Computed values

formula, system, functional, remark, result
"dissociation of adsorbed SiH4 into adsorbed SiH3 and adsorbed H on Ni-terminated δ-Ni2Si(100), axes ordered b < a < c, at a CH2CHCH2 precoverage of 2.9 nm⁻²", 1.05 nm² surface supercell, harmonic transition-state theory on r2SCAN+rVV10//rev-vdW-DF2, "the same calculation in rev-vdW-DF2 missed its lab check on clean surfaces' barriers; the layer rearranges into a higher form than its reference, and a lower one may exist; no saddle was found on the path", "log10 of the reverse reaction rate per site in s⁻¹ at unit coverages and 300 °C 11.4; log₁₀ of the reaction probability per gas-surface collision at 300 °C, without blocking by the layer 0.0"
reaction Si3H8* → SiH3SiH2SiH2* + H* on Si-terminated NbSi2(10-12) precovered with 7.8 CH3O per nm², 1.53 nm² surface supercell, harmonic transition-state theory on optB88-vdW//rev-vdW-DF2, "the same calculation in rev-vdW-DF2 missed its lab check on clean surfaces' barriers; the surface itself rearranges; the layer rearranges into a higher form than its reference, and a lower one may exist; the barrier may be too high, as the path starts above the reactants' lowest state", log10 of the reverse reaction rate per site in s⁻¹ at unit coverages and 300 °C 1.9
reaction MoCp2Cl2* + H* → MoCp2Cl* + HCl* on Mo(110), -, harmonic transition-state theory on r2SCAN+rVV10//rev-vdW-DF2, "the same calculation in rev-vdW-DF2 missed its lab check on barriers; an adsorbate's ring lies on the surface, and has nearly left its metal; the barrier may be far too high, as the path may not begin at the reactant's lowest pose; the path's real top is probably higher; probably too high; only an estimate, as no saddle converged", log10 of the reverse reaction rate per site in s⁻¹ at unit coverages and 300 °C -21.1
reaction Ir(EtCp)(cod)* + O* → Ir(cod)* + cyclo[C(CH2CH3)(O)CHCHCHCH]* on Ir(211), "cod: 1,5-cyclooctadiene", harmonic transition-state theory on r2SCAN+rVV10//rev-vdW-DF2, "the same calculation in rev-vdW-DF2 missed its lab check on barriers; the saddle is only one stage's, and another may be higher; the barrier may be far too high, as the path may not begin at the reactant's lowest pose; DFT didn't follow the whole path", log10 of the reverse reaction rate per site in s⁻¹ at unit coverages and 300 °C -12.6
surface reaction MoOBr(a) → MoBr(a) + O(a) on the Si termination of Mo3Si(110) in the presence of 17.7 preadsorbed Si atoms per nm², 1.35 nm² surface supercell, harmonic transition-state theory on optB88-vdW//rev-vdW-DF2, the same calculation in rev-vdW-DF2 missed its lab check on clean surfaces' barriers; the surface itself rearranges; an adsorbed state may be short-lived; the saddle has no imaginary mode on a rigid slab; the search may have missed a lower arrangement of the layer, log10 of the reverse reaction rate per site in s⁻¹ at unit coverages and 300 °C 0.3
the reaction SiCl2CH2CHCH2* → SiClCH2CHCH2* + Cl* on Co/Si-terminated CoSi2(110), -, harmonic transition-state theory on optB88-vdW//rev-vdW-DF2, the same calculation in rev-vdW-DF2 missed its lab check on barriers; the surface itself rearranges, log10 of the reverse reaction rate per site in s⁻¹ at unit coverages and 300 °C 12.7
the reaction SiH3Cl* → SiH2Cl* + H* on Co/Si-terminated CoSi(100) precovered with 3.4 CH2CHCH2 per nm², 1.17 nm² cell, harmonic transition-state theory on r2SCAN+rVV10//rev-vdW-DF2, "the same calculation in rev-vdW-DF2 missed its lab check on clean surfaces' barriers; the layer rearranges into a higher form than its reference, and a lower one may exist; the slab's lower magnetic state isn't used", "log10 of the reverse reaction rate per site in s⁻¹ at unit coverages and 300 °C 5.4; log₁₀ of the reaction probability per gas-surface collision at 300 °C, without blocking by the layer 0.0"
the reaction SiH3CH3* → SiH2CH3* + H* on Si-terminated PtSi(011) (axes b < a < c) precovered with 5.1 F per nm², 1.58 nm² cell, harmonic transition-state theory on r2SCAN+rVV10//rev-vdW-DF2, the same calculation in rev-vdW-DF2 missed its lab check on clean surfaces' barriers, log10 of the reverse reaction rate per site in s⁻¹ at unit coverages and 300 °C 9.4
the reaction N2O* → N2* + O* on Rh(111) precovered with 9.9 O per nm², 1.01 nm² cell, harmonic transition-state theory on optB88-vdW//rev-vdW-DF2, "the same calculation in rev-vdW-DF2 missed its lab check on clean surfaces' barriers; the layer rearranges into a higher form than its reference, and a lower one may exist; the barrier may be far too high, as the path may not begin at the reactant's lowest pose; the search may have missed a lower arrangement of the layer", log10 of the reverse reaction rate per site in s⁻¹ at unit coverages and 300 °C -9.8
reaction NiCp(NO)* + H* → Ni(NO)* + CpH* on Al-terminated NiAl(100), -, harmonic transition-state theory on r2SCAN+rVV10//rev-vdW-DF2, "the same calculation in rev-vdW-DF2 missed its lab check on barriers; only an estimate, as no saddle converged", log10 of the reverse reaction rate per site in s⁻¹ at unit coverages and 300 °C -3.3
O2(ads) → 2 O(ads) on Ru(0001) covered with 5.9 CO nm⁻², 1.02 nm² surface supercell, harmonic transition-state theory on optB88-vdW//rev-vdW-DF2, "the same calculation in rev-vdW-DF2 missed its lab check on clean surfaces' barriers; no saddle, as the path falls straight to the products", log10 of the reverse reaction rate per site in s⁻¹ at unit coverages and 300 °C -18.3
"I-transfer step from adsorbed Al(CH3)I to the Cu(111) surface, Al(CH3)I* → Al(CH3)* + I*", -, harmonic transition-state theory on rev-vdW-DF2, this method missed its lab check on barriers, log10 of the reverse reaction rate per site in s⁻¹ at unit coverages and 300 °C 11.2
reaction Si3H8* → SiH3SiH2* + SiH3* on Si-terminated IrSi(011) (axes b < a < c) precovered with 2.5 CH2CHCH2 per nm², 1.57 nm² surface supercell, harmonic transition-state theory on r2SCAN+rVV10//rev-vdW-DF2, "the same calculation in rev-vdW-DF2 missed its lab check on clean surfaces' barriers; the layer rearranges into a higher form than its reference, and a lower one may exist; the path may rise further; only an estimate, as no saddle converged; further bonds break past the saddle", "log10 of the reverse reaction rate per site in s⁻¹ at unit coverages and 300 °C -21.5; log₁₀ of the reaction probability per gas-surface collision at 300 °C, without blocking by the layer -7.6"
"Cl-transfer step from adsorbed Al(CH3)3Cl to the Ni(111) surface, Al(CH3)3Cl* → Al(CH3)3* + Cl*", -, harmonic transition-state theory on optB88-vdW//rev-vdW-DF2, the same calculation in rev-vdW-DF2 missed its lab check on barriers; further bonds break past the saddle, log10 of the reverse reaction rate per site in s⁻¹ at unit coverages and 300 °C 8.9
Mo(NH)I* rearrangement to Mo(HI)N* over Mo/N-terminated β-Mo2N(001), -, harmonic transition-state theory on RPBE//rev-vdW-DF2, "a lower path, on which other bonds change too, may exist", log10 of the reverse rate constant in s⁻¹ at 300 °C 5.7
reaction Zr(CH3)Cp2Cl* + H* → ZrCp2Cl* + CH4* on Al-terminated D023-ZrAl3(110), -, harmonic transition-state theory on r2SCAN+rVV10//rev-vdW-DF2, the same calculation in rev-vdW-DF2 missed its lab check on barriers, log10 of the reverse reaction rate per site in s⁻¹ at unit coverages and 300 °C -2.0